Computed values

Crystal, Symmetry, Case, Theory, Remark, Result
Mo3Al, Pm-3n, Ar_{i} migration, PBEsol on rescaled r²SCAN geometries, not checked against measurements, migration energy for three-dimensional diffusion excluding zero-point energy 0.43 eV; activation energy for three-dimensional migration including r2SCAN zero-point energy 0.43 eV
VN (vanadium(III) nitride), P-6m2, "F_{i} migration, on the way F takes a site of N and pushes that atom out", r²SCAN+rVV10 on rescaled r²SCAN geometries, not checked against measurements; a lower path may have been missed, migration energy for three-dimensional diffusion excluding zero-point energy 4.10 eV; activation energy for three-dimensional migration including r2SCAN zero-point energy 4.05 eV
Fe (elemental iron), Im-3m, "Cl_{i} migration, ferromagnetic", PBEsol on rescaled RPBE geometries, "not checked against measurements; the small cell strains the interstitial, raising its energy; the small cell strains the saddle, raising its energy", migration energy for three-dimensional diffusion excluding zero-point energy 0.03 eV; migration energy Em for three-dimensional diffusion including RPBE ZPE 0.02 eV
TiSi (titanium monosilicide), Pnma, He_{i} migration, r²SCAN, not checked against measurements, migration energy for three-dimensional diffusion excluding zero-point energy 1.01 eV; migration energy for three-dimensional diffusion including zero-point energy 1.04 eV
ZrB2 (zirconium boride), P6/mmm, Cl_{i} migration, RPBE on rescaled r²SCAN geometries, not checked against measurements, migration energy for three-dimensional diffusion excluding zero-point energy 1.06 eV; activation energy for three-dimensional migration including r2SCAN zero-point energy 1.03 eV
TiC (titanium(IV) carbide), Fm-3m, "Ar_{i} migration, at rest Ar takes a site of C and pushes that atom out", r²SCAN+rVV10 on rescaled r²SCAN geometries, "not checked against measurements; the lowest interstitial has a host atom off its site, which may take a high barrier to reach; the small cell strains the saddle, raising its energy; a lower path may have been missed", migration energy for three-dimensional diffusion excluding zero-point energy 5.70 eV; activation energy for three-dimensional migration including r2SCAN zero-point energy 5.70 eV